Calculated properties

SrYCuS3 (P21/m), (010) surface, 7.7 Å film; PBEsol; E_vac − E_VBM: 4.8 eV
W2Fe3P (P63/mmc), tellurium incorporated on the phosphorus sublattice (Te(P)), 1 of 6 replaced; PBEsol+DMFT; largest screened d-shell local moment in the paramagnetic phase: 0.584 μB; maximum equal-time d-shell moment: 1.818 μB